| compound | symmetry | case | theory | remark | calculated energy band gap [eV] |
|---|---|---|---|---|---|
| Cs<sub>2</sub>Hg<sub>2</sub>Br<sub>2</sub>I<sub>3</sub>Cl | Pm | uniaxial strain ∥ [001]: +1.6%, transverse dimensions constant | GW (G0W0 from HSE06) | doubtful: the cell may not be fully relaxed | 4.29 |
| Zr<sub>2</sub>PtS<sub>4</sub>Se<sub>2</sub> | Cm | - | B3LYP | - | 1.88 |
| Cd<sub>2</sub>PbSe<sub>2</sub>Te | P3m1 | - | WC | - | 0.75 |
| Zr5Ir4Co | P4/mmm | - | r²SCAN+SOC | - | 0.00 |